DFT results

## Ga₂Zn₈Ag [C2/m]
r²SCAN results
silver electric field gradient (V_zz): -5.72 ×10²¹ V/m²
EFG asymmetry parameter η at the Ag site: 0.09
gallium electric field gradient (V_zz): -7.24 ×10²¹ V/m²
EFG asymmetry parameter η at the Ga site: 0.81
unsigned quadrupole coupling constant (QCC) of Ga: 29.9 MHz
highest ν_NQR(Ga): 16.5 MHz

## NiBaAs₂ [Cmcm]
r²SCAN results
ΔE_f: -0.81 eV atom⁻¹